First-principles data

Within r2SCAN+rVV10, monoclinic K2Au2NpTe4 (space group C2/m, no. 12) is found to have a saturation magnetization of 0.14 T and a P(EF) of 60 %.
NaAgCoBr4 (space group I-4) was studied in r2SCAN+U+rVV10, where its saturation magnetization equals 0.17 T.
monoclinic LaCoAsO6 (space group C2, no. 5) was studied in r2SCAN+U, where its saturation magnetization equals 0.11 T.
YZr2Fe9 (space group R-3m) was studied in r²SCAN, where its saturation magnetization equals 1.20 T and its P(EF) equals -34 %.
Within r²SCAN, orthorhombic La3In4 (space group Immm, no. 71) is found to have a saturation magnetization of 0.043 T and a P(EF) of 20 %.
tetragonal Fe3Pd12Pt (space group P4/mmm, no. 123) was studied in r²SCAN, where its saturation magnetization equals 0.73 T and its P(EF) equals -52 %.
monoclinic Cs2Pd2NpTe4 (space group C2/m, no. 12) was studied in r2SCAN+rVV10, where its saturation magnetization equals 0.12 T and its P(EF) equals 34 %.
Within r²SCAN, hexagonal Ba4Eu4Zn3PtO15 (space group P6_3mc, no. 186) is found to have a saturation magnetization of 0.71 T.
monoclinic europia was studied in r²SCAN, where its saturation magnetization equals 1.91 T.
tetragonal SrLa2In2 (space group P4/mbm, no. 127) was studied in r²SCAN, where its saturation magnetization equals 0.069 T and its P(EF) equals -2 %.
Within r2SCAN+rVV10, cubic Cs2AgAmI6 (space group Fm-3m, no. 225) is found to have a saturation magnetization of 0.16 T and a P(EF) of 100 %.
Sr8Al7 (space group P213) was studied in r²SCAN, where its saturation magnetization equals 0.064 T and its P(EF) equals -1 %.
monoclinic MgMnPt4Ga2 (space group C2/m, no. 12) was studied in r²SCAN, where its saturation magnetization equals 0.42 T and its P(EF) equals -9 %.
Within r²SCAN, monoclinic Ce6Os2Pb (space group C2/m, no. 12) is found to have a saturation magnetization of 0.21 T and a P(EF) of 49 %.
Within r²SCAN, SrNi2Rh (space group R3m) is found to have a saturation magnetization of 0.25 T and a P(EF) of -35 %.
Within r²SCAN, monoclinic Sr8Cu8O17 (space group C2/m, no. 12) is found to have a saturation magnetization of 0.006 T and a P(EF) of -11 %.
Within r2SCAN+rVV10, rhombohedral Cs4Ce3USe8 (space group R-3m, no. 166) is found to have a saturation magnetization of 0.13 T.
rhombohedral NaNb4(PO4)6 (space group R-3, no. 148) was studied in r²SCAN, where its saturation magnetization equals 0.071 T.
Within r2SCAN+U, tetragonal NiPtO4 (space group I4_1md, no. 109) is found to have a saturation magnetization of 0.44 T and a P(EF) of 7 %.
tetragonal CoNi2CuN (space group P4/mmm, no. 123) was studied in r²SCAN, where its saturation magnetization equals 0.53 T and its P(EF) equals -55 %.
Within r²SCAN, tetragonal rhodium monoxide (RhO) (space group P4_2/mmc, no. 131) is found to have a saturation magnetization of 0.081 T and a P(EF) of -6 %.
Within r²SCAN, Zr4CoSi (space group P4/mcc) is found to have a saturation magnetization of 0.006 T and a P(EF) of 18 %.
Within r2SCAN+rVV10, tetragonal Ba4Bi2N (space group I4/mmm, no. 139) is found to have a saturation magnetization of 0.031 T and a P(EF) of -24 %.
Within r²SCAN, Zr6In2N (space group Fm-3m) is found to have a saturation magnetization of 0.063 T and a P(EF) of -68 %.